Calculated properties

| Formula | System | Method | Remark | Calculated E_g^dir [eV] |
|---|---|---|---|---|
| H1 I1 Se1 Zr1 | two-dimensional structure, 180°-twisted bilayer, Se-on-I stacking | HSEsol | - | 0.963 |
| Se1 Te2 | two-dimensional structure, bilayer, parallel stacking, Te over Te | r2SCAN+D3(BJ) | doubtful: a label or description may not fit the structure that was computed | 0.832 |